At the the RPA on a reaction (on r2SCAN's orbitals) level, NiH (Fm-3m) shows an energy to give off H2 by the RPA of -0.29 eV per molecule.
According to the RPA on a reaction (on r2SCAN's orbitals), Na2LiAlH6 (Fm-3m) (reaction: release_H2) has an energy to give off H2 by the RPA of 0.67 eV per molecule.